DFT results

Task: estimate the HSE06@PBE result for tetragonal Mg2CdO3 [I-4m2].
Answer: calculated smallest direct gap 2.868 eV

Q: What does SevenNet-0 (machine-learned potential) give for monoclinic SnTl2GeCl6 [Pm] (remark: without LO-TO splitting)?
A: The top optical phonon is 288 cm-1.